DFT results

At the r2SCAN meta-GGA level, NbPtAuZn (space group P4mm) shows a CIELAB lightness L* of 79, a CIELAB a* (+ red, − green) of 1, a b* of 10 and a CIELAB chroma C* of 10.

At the r2SCAN meta-GGA level, La4IrAg3 (space group P4/mmm) shows a CIELAB lightness L* of 75, a CIELAB a* (+ red, − green) of -6, a b* of 2 and a CIELAB chroma C* of 6.

At the r2SCAN meta-GGA level, TaIrGa (space group P-6m2) shows a CIELAB lightness L* of 75, a CIELAB a* (+ red, − green) of -2, a b* of -9 and a CIELAB chroma C* of 9.

At the r2SCAN meta-GGA level, Rh₇Ir₃ (space group C2/m) shows a CIELAB lightness L* of 92, a CIELAB a* (+ red, − green) of -1, a b* of 2 and a CIELAB chroma C* of 3.